| Compound | Space group | Method | Calculated Eg (one spin channel) [eV] |
|---|---|---|---|
| Rh2Cm2O7 | Fd-3m | HSE06 | 3.16 |
| C28H26FeN4O18 | P-1 | HSE06 | 2.64 |